First-principles data

* NbGa₃Ra₃Si₂O₁₄ (P1, no. 1): r2SCAN (remark: without LO-TO splitting) highest-frequency Γ mode without LO–TO splitting 1010 cm^-1
* In₂ScLiBr₆ (Fm3̄m, no. 225): r²SCAN+rVV10 E_form -1.39 eV per atom
* LiHf2N3 (Cmcm): HSE06 V/N 13.5 Å3/atom
* Ga₃Mg₅ (C2/m, no. 12): r²SCAN, for the best-conducting or the mean polarisation energy of the lowest-lying plasmon mode for the most conducting or the mean polarization 13.00 eV
* Be₃AgLuS₅ (R3m, no. 160): r2SCAN theoretical Eg 1.51 eV
* BaI2F (P4/nmm): r²SCAN, from the optical spectrum ħω_p (Drude) 4.00 eV
* beta′-MoO3 (P21/c): r2SCAN high-frequency relative permittivity 5.60 [experiment: MoO3 (Pnma): electronic permittivity 5.7]
* RbPbCO₃F (P6̄m2, no. 187): r2SCAN density 5.13 g cm⁻³, ΔE vs. competing phases -26 meV/atom, cohesive energy per atom 4.87 eV per atom
* B3 BeSe: at 0 K, r²SCAN largest component of the clamped Pockels tensor 0.43 pm/V, maximum clamped n³r/ε (ε along the applied field) 0.75 pm/V, clamped n³r along the optimal direction 5.6 pm/V
* Sb₂OF₄ (Imm2, no. 44): r²SCAN+D3 net spin moment 0.00 μB per atom
* Na2SrPb (Pnma): r2SCAN E_form -0.41 eV per atom
* HfCs₂F₆ (Fm3̄m, no. 225): r2SCAN density 4.72 g cm⁻³, ΔE vs. competing phases 32 meV/atom, cohesive energy per atom 5.13 eV per atom
* Heusler SnPd₂Dy: r2SCAN E_form -0.91 eV per atom
* TiReO₅CN (Cm, no. 8): r²SCAN+rVV10 net spin moment 0.00 μB per atom
* SrB4O7 (Pmn21): at 0 K, r²SCAN largest component of the clamped Pockels tensor 0.82 pm/V, clamped n³r along the optimal direction 4.3 pm/V, maximum clamped n³r/ε (ε along the applied field) 0.46 pm/V
* La2Au2Cd (P4/mbm): r²SCAN+rVV10 largest principal value of the plasma frequency tensor 4.06 eV, plasma frequency anisotropy (ωp,max − ωp,min) 0.27 eV